Calculated properties

Al₂IrLi (Fm3̄m) by r2SCAN+rVV10 => net spin moment 0.00 μ_B/atom
Al₃Co₅ (I4/mmm) by DFT (r2SCAN) => net spin moment 0.75 μ_B/atom
AlRh₂Ni₂Na₂Si₃ (P4mm) by r2SCAN+rVV10 => net spin moment 0.00 μ_B/atom
GaNi₂Sb (Cmcm) by DFT (r2SCAN) => net spin moment 0.00 μ_B/atom
InPdNiMg (F4̄3m) by DFT (r2SCAN) => net spin moment 0.00 μ_B/atom
Li3BiSn2O8 (P43212) by DFT (r2SCAN) => net spin moment 0.00 μ_B/atom
KNbO3 (P-1) by DFT (r2SCAN) => net spin moment 0.00 μ_B/atom
Hf2Zr2TiSi4 (P41212) by DFT (r2SCAN) => net spin moment 0.00 μ_B/atom
Na2Ca3Al2F14 (I213) by DFT (r2SCAN) => net spin moment 0.00 μ_B/atom
ZrCe₃O₈ (Pm3̄m) by DFT (r2SCAN) => net spin moment 0.00 μ_B/atom
RhMnTe₄ (P2₁/m) by DFT (r2SCAN) (remark: the magnetic order is undecided) => net spin moment 0.58 μ_B/atom
AgLiKSbS₄ (I4̄) by r2SCAN+rVV10 => net spin moment 0.00 μ_B/atom
Si₃₉C₄₁ (P1) by DFT (r2SCAN) => net spin moment 0.00 μ_B/atom
AgIr₂P₂Cl (P4mm) by DFT (r2SCAN) => net spin moment 0.00 μ_B/atom
LiCuP2N4 (C2221) by DFT (r2SCAN) => net spin moment 0.00 μ_B/atom
ScYN₂ (R3̄m) by DFT (r2SCAN) => net spin moment 0.00 μ_B/atom